First-principles data

crystal & symmetry & case & functional & remark & result \\
\hline
Fe4Co3Pd & I4/mmm & (100) surface, 9.6 Å film & HISS & - & DOS near E$_F$ (about ±0.2 eV) 0.205 states/eV per atom; DOS spin polarization near E$_F$ 28.21 %; largest single-site spin moment (m$_{max}$) 3.430 μ_B \\
Y2Pt6Si & R-3m & (0001) surface, 11.5 Å film & mBEEF & - & DOS near E$_F$ (about ±0.2 eV) 0.380 states/eV per atom \\
YAu$_2$Al$_2$ & I4/mmm & (100) facet, 10.2 Å film & TM & doubtful & DOS near E$_F$ (about ±0.2 eV) 0.612 states/eV per atom \\
Ag$_3$Al$_7$ & - & slab cut parallel to the (110) plane, about 12 Å thick ({551} on the underlying cubic axes), with In for the outermost Al & HSE06 & - & DOS near E$_F$ (about ±0.2 eV) 0.323 states/eV per atom \\
LaAuCuGa$_2$ & P4/nmm & - & r2SCAN & - & DOS near E$_F$ (about ±0.2 eV) 0.534 states/eV per atom \\
YRhSb & F$\bar{4}$3m & (110) facet, 6.9 Å film & AM05 & - & DOS near E$_F$ (about ±0.2 eV) 0.844 states/eV per atom \\
BaRh$_2$GaAs & I4mm & - & MVS & - & DOS near E$_F$ (about ±0.2 eV) 0.287 states/eV per atom \\
Ti$_4$Ru & R$\bar{3}$m & (11$\bar{2}$0) facet, 6.6 Å film & r2SCAN & - & DOS near E$_F$ (about ±0.2 eV) 1.397 states/eV per atom \\
Ta$_2$NbMo$_5$ & I4/mmm & (100) facet, 11.2 Å film & PBEsol & - & DOS near E$_F$ (about ±0.2 eV) 0.744 states/eV per atom \\
MnIr4 & I4/m & - & HISS & not the ground state & DOS near E$_F$ (about ±0.2 eV) 0.547 states/eV per atom; DOS spin polarization near E$_F$ 17.67 %; largest single-site spin moment (m$_{max}$) 4.235 μ_B \\
NbMo$_6$ & R$\bar{3}$ & (10$\bar{1}$0) facet, 6.8 Å film & HSE12s & - & DOS near E$_F$ (about ±0.2 eV) 0.824 states/eV per atom \\
VNi$_2$Ge & - & slab cut parallel to the (010) plane, about 8 Å thick (on the ordered crystal's own axes), with Pd for the outermost Ni & r2SCAN & - & DOS near E$_F$ (about ±0.2 eV) 0.691 states/eV per atom \\
Hf$_2$CoSn & P2$_1$/m & (100) facet, 5.4 Å film & HSEsol & - & DOS near E$_F$ (about ±0.2 eV) 0.509 states/eV per atom \\
LiCe$_2$O$_3$H & Immm & (100) facet, 8.6 Å film & PBEsol & - & DOS near E$_F$ (about ±0.2 eV) 1.554 states/eV per atom; DOS spin polarization near E$_F$ 87.49 %; largest single-site spin moment (m$_{max}$) 0.788 μ_B \\
Cr2B & I4/mcm & (101) surface, 9.8 Å film & HSE06 & - & DOS near E$_F$ (about ±0.2 eV) 0.544 states/eV per atom \\
MgY$_2$Au & - & slab cut parallel to the (110) plane, about 8 Å thick, with Pd for the outermost Au & r2SCAN & doubtful & DOS near E$_F$ (about ±0.2 eV) 0.969 states/eV per atom \\
Ag$_2$InSe$_2$S & Cc & (010) facet, 6.2 Å film & r2SCAN & - & DOS near E$_F$ (about ±0.2 eV) 0.785 states/eV per atom \\
Sc$_2$RuZn$_4$ & P4/nmm & (100) facet, 16.7 Å film & PBEsol & - & DOS near E$_F$ (about ±0.2 eV) 0.307 states/eV per atom \\
ordered Ba$_{0.5}$Sr$_{0.5}$ZnSn & P$\bar{3}$m1 & (11$\bar{2}$0) facet, 6.9 Å film & optB88-vdW & - & DOS near E$_F$ (about ±0.2 eV) 0.574 states/eV per atom \\
Li$_2$CdSb & Fm$\bar{3}$m & - & MS-PBEl & - & DOS near E$_F$ (about ±0.2 eV) 0.268 states/eV per atom \\
BaRh2In & R-3m & (11-20) surface, 11.5 Å film & BEEF-vdW & - & DOS near E$_F$ (about ±0.2 eV) 0.659 states/eV per atom \\
Ca$_3$MnGa$_3$Ge$_2$ & - & slab cut parallel to the (10$\bar{1}$0) plane, about 12 Å thick (on the ordered crystal's own axes), with Y for the outermost Ca & HSE06 & - & DOS near E$_F$ (about ±0.2 eV) 0.239 states/eV per atom; DOS spin polarization near E$_F$ -22.54 %; largest single-site spin moment (m$_{max}$) 4.119 μ_B \\
InTeS$_2$ & R$\bar{3}$m & - & TASK & - & DOS near E$_F$ (about ±0.2 eV) 0.320 states/eV per atom; average Fermi velocity 5.651 10⁵ m/s \\
ZrMo2SiC4 & P3m1 & (11-20) surface, 8.5 Å film & AM05 & - & DOS near E$_F$ (about ±0.2 eV) 0.484 states/eV per atom \\